Computed values

At the LAK on r2SCAN geometries level, an O atom (bonded to 2 In and 2 Ga; 2.69 Å from the defect) at an O vacancy holding one H (charge +1; as H on metal; the missing O was bonded to 1 In and 2 Ga; nearest metals In at 1.6 Å, Ga at 1.9 Å, Ga at 3.2 Å, In at 3.2 Å and Ga at 3.3 Å) in amorphous In-Ga oxide (In:Ga = 2:1) (remark: such values missed their lab check; a learned potential made the glass; includes a lasting rearrangement of the glass) shows a quadrupole coupling C_Q of ¹⁷O of 1.31 MHz.
According to CCSD(T)//ωB97X-D3(BJ), gaseous GeMe3(NCO) (name: (isocyanato)trimethylgermane) (remark: not checked against measurements) has a vertical ionization energy of 10.14 eV and an adiabatic ionization energy of 9.59 eV.
At the ωB97M-V/C-PCM//B3LYP-D4 level, the aqueous-phase hydrolysis of the Sn-O linkage by H3O⁺ in the Sn(OH)-OSnOH cluster representing SnO (reactants plus 3 explicit H2O, etchant conc. 1 M, hydrolysis route) (remark: this method missed its lab check; rough, as its top isn't a saddle; the metal has fewer neighbors than in many solids, so may react far more easily than its film; the metal may hold too few waters; ωB97M-V's barriers on metals are below measured ones; forms with a further bridge, which can be much lower, were left out) shows a Gibbs energy barrier at 25 °C (largest rise from the reactants or any minimum reached first) of 39.8 kJ/mol and a log10 of the Eyring rate per bond in s⁻¹ (25 °C, 1 mol/L of etchant) of 5.8.
According to HSE06, Ni incorporated on the Ge sublattice (NiGe) in cristobalite-like GeSe2 in I-42d (remark: less sure for a partly filled d or f shell; a charge may not be stable; the host's gap may be too narrow; this method missed its lab check) has a transition level above valence band (+1/0) of 0.09 eV and a transition level below conduction band (+1/0) of 2.35 eV.
At the PBEsol on HSE06 geometries level, interstitial Ir in β-Si3N4 in P63/m (charge +2, spin 1/2, about Ci symmetry, nucleus: Si with 4 N at 1.72 to 1.81 Å, 3.45 Å from the atom with the most spin, mean of 2 alike) (remark: the isotropic part lacks core polarization) shows an isotropic ²⁹Si hyperfine coupling a of 1.38 MHz and an axial ²⁹Si hyperfine coupling b (A∥ = a + 2b) of -0.26 MHz.
At the LAK on r2SCAN geometries level, an O atom (bonded to 1 In and 2 Ga; 3.64 Å from the defect) (the lower in coupling of 2 such) at interstitial H (charge -1; as a hydroxyl; nearest metals Ga at 2.2 Å, In at 2.6 Å, Ga at 2.8 Å, Ga at 2.8 Å and Ga at 3.1 Å) in amorphous In-Ga oxide (In:Ga = 1:5) (remark: such values missed their lab check; a learned potential made the glass; metals trap two of the electrons, and in HSE06 such forms are almost never as stable as charge +1; includes a lasting rearrangement of the glass) shows a quadrupole coupling C_Q of ¹⁷O of 3.57 MHz.
At the r2SCAN level, Ge_P substitutional defect at a 30° Shockley partial with P core in BP in F-43m (Burgers vector 1/6⟨112⟩, line along ⟨110⟩, glide plane (111), core structure: glide set, with its core atoms paired along the line, one defect per 12.8 Å of line) (remark: this method missed its lab check in Si; includes the potential of a charged line, which depends on the cell) shows a binding energy to the dislocation (positive if they attract, Fermi level 0.15 eV above the valence band) of 0.92 eV and a binding energy to the dislocation (positive if they attract, Fermi level 1.15 eV above the valence band) of 0.92 eV.
At the LAK on r2SCAN geometries level, an O atom (bonded to 1 Ga and 3 Zn at 1.84 to 2.14 Å) in amorphous GaZnO_x (Ga/Zn = 1/2) (defect-free quenched configuration #4) (remark: such values missed their lab check; a learned potential made the glass) shows a quadrupole coupling C_Q of ¹⁷O of -1.49 MHz.
At the PBEsol on HSE06 geometries level, the Mg-Cu pair (Mg_Hf–Cu_i) in baddeleyite-type HfO2 (charge +2, spin 1/2, about C1 symmetry, nucleus: Hf with 7 O at 2.06 to 2.18 Å, 2.17 Å from the atom with the most spin) shows a net spin on the atom (in its Voronoi cell) of -0.009 electrons.
According to r2SCAN ΔSCF on r2SCAN+rVV10 geometries, a surface O atom (bonded to 3 Zr, and to Hf of the adsorbate; 1.1 Å below the adsorbate-free surface's top heavy atom; one of 2 alike) beside the adsorbed product of the step O-H* + O-Hf(NMe2)3* → (O)2Hf(NMe2)2* + HNMe2 (earlier: Hf(NMe2)4 binds at O-H and loses NMe2 as HNMe2) on hydroxylated (-111) surface of monoclinic ZrO2 with 4.5 bridging OH groups per nm² (adsorbed at a surface density of 0.75 × 10¹⁴ per cm²) (remark: its lab check passed, but had no case like this; the product may have lower forms) has a core-level O 1s binding energy (from the vacuum level of the adsorbate-free surface, calibrated to one measured line) of 534.25 eV, a core-level O 1s binding-energy shift (relative to the substrate's own line) of -0.41 eV, an initial-state part of the O 1s shift (relative to the substrate's own line) of -0.30 eV and a final-state (screening) part of the O 1s shift (relative to the substrate's own line) of -0.11 eV.
According to ωB97M-V/SMD//B3LYP-D4, the third transition state in the aqueous cleavage of the Si-C bond of Si(OH)3-CH3 (a cluster model of a low-k organosilicate) by acid hydrolysis with H3O⁺ (2 further explicit waters, etchant at 1 mol/L, dissociative path; at this point: Si-O forms and 2 H transfers) has an intrinsic atomic orbital charge on the central Si of 2.00 e, an intrinsic atomic orbital charge on the leaving C of -0.69 e and a Si-O Wiberg bond order (forming bond) of 0.04.
At the HSE06 level, Ga incorporated on the Si sublattice complexed with vanadium incorporated on the Si sublattice in 4H-SiC (4H polytype, charge -1, spin 1/2, on the hexagonal site of Si and the quasi-cubic site of Si, about Cs symmetry, nucleus: V with 4 C at 1.92 to 1.98 Å, part of the defect and with the most spin) (remark: not checked against measurements) shows a quadrupole coupling eQVzz/h of ⁵¹V of -5.61 MHz and a field-gradient asymmetry η of 0.30.